Simulation summary

Crystal  Space group  System  Theory  Result  measured
Ru2CaSrO6  #121  -  GGA-PBEsol  lattice constant a 5.422 Å; lattice constant c 7.860 Å; density 6.121 g/cm³; mean distance to the nearest neighbour 2.065 Å; shortest distance from O to its first shell of neighbours 1.965 Å; longest distance from O to its first shell of neighbours 1.973 Å  -
Co6Fe5TiDy  #44  -  GGA-PBE  lattice constant a 4.665 Å; lattice constant b 8.440 Å; lattice constant c 8.379 Å  -
CoMn4GeC2  #42  -  GGA-PBE  lattice constant a 7.940 Å; lattice constant b 7.994 Å; lattice constant c 9.814 Å  -
Co6ZrGe6  #191  -1.6% biaxial strain in the (11-20) plane  DFT-LDA  lattice constant a 4.904 Å; lattice constant c 7.491 Å; density 9.246 g/cm³; mean distance to the nearest neighbour 2.371 Å; shortest distance from Co to its first shell of neighbours 2.339 Å; longest distance from Co to its first shell of neighbours 2.592 Å  unstrained Co6ZrGe6 (P6/mmm): a = 5.061, c = 7.808 Å (single crystal, X-ray diffraction), density = 8.45 g/cm³